First-principles data

We ran a switching path (energies and Berry phases in r²SCAN) on wurtzite BeO (P6$_3$mc) and found that its intrinsic coercive field is 81.9 MV/cm.
We ran a switching path (energies and Berry phases in r²SCAN) on NaYTc2O6 (Pmc21) and found that its intrinsic coercive field is 45.9 MV/cm.